First-principles data

We ran HSE06 on LiCd2InS4 (Cm, no. 8) and found that its computed least direct gap is 2.36 eV, its density is 4.06 g/cm³ and its energy above competing phases is 22 meV/atom.
We ran PBE on Cr3FeB2 (Fdd2, no. 43) and found that its largest atomic moment is 0.32 μB, its magnetisation is 0.06 T, its size of the spin polarisation at Fermi level is 1 % and its lead of parallel spins over the best other order is 1 meV per magnetic atom.
We ran PBEsol+DMFT at 600 K on YCrO3 (Pnma, no. 62) (double counting: following, kelvin: 600) and found that its magnetic ions' share of the states at the poorer edge of the gap by DMFT, taken as 0 if there is no gap or a wide band sets it is 77 % and its mean lasting moment of the Cr atoms by DMFT is 2.9 μB.
When Na3Li4Cu2Cl11 (P-1, no. 2) is calculated with r2SCAN, the formation energy is -1.6 eV/atom.
When CaCrCl4 (I4/mcm, no. 140) is calculated with HSE06, the band gap by HSE06 is 3.96 eV.
When K3SbTe4 (I-43m, no. 217) is calculated with r2SCAN, the net magnetic moment is 0.0 μB/atom.
We ran r2SCAN+rVV10 on Cs2MnI4 (I-42m, no. 121) and found that its volume is 46 Å³/atom.
When RuBe (Pm-3m) is calculated with PBE, the formation energy is -0.2 eV/atom.